DFT results

* alpha-tetrathiafulvalene (C<sub>6</sub>H<sub>4</sub>S<sub>4</sub>), at 1.5 GPa: optB88-vdW directionally averaged hole effective mass (harmonic mean) 1.820 m_e
* Rb2Cu2TiS4 (P42/mcm), +1% biaxial strain in the (001) plane: PBEsol (remark: doubtful) directionally averaged hole effective mass (harmonic mean) 2.167 m_e
* Ca1 Cl3 Li1 (Cmc2<sub>1</sub>): rev-vdW-DF2 (remark: doubtful) directionally averaged hole effective mass (harmonic mean) 2.458 m_e
* Be1 Se1 Te2 Zn2 (Imm2): mBJ (remark: doubtful) directionally averaged hole effective mass (harmonic mean) 0.600 m_e